Computed values

Task: estimate the DFT (LDA) result for a FeRhPdZn(110) slab (F-43m, No. 216) (8.4 Å film) (remark: doubtful: it includes the strain energy of another functional's geometry).
Answer: surface energy 2.04 J/m2

Q: What does r²SCAN+SOC give for a VMoAs4(010) slab (Cm, No. 8) (6.5 Å film) (remark: doubtful: it includes the strain energy of another functional's geometry)?
A: The surface energy is 1.46 J/m2.

Task: estimate the r²SCAN+SOC result for an Y4Ru2Ag(10-11) slab (R-3m, No. 166) (8.2 Å film) (remark: doubtful: it includes the strain energy of another functional's geometry).
Answer: surface energy 1.10 J/m2

Task: estimate the DFT (LDA) result for a Zn4Al3(0001) slab (P63/m, No. 176) (11.5 Å film) (remark: doubtful: it includes the strain energy of another functional's geometry).
Answer: surface energy 0.74 J/m2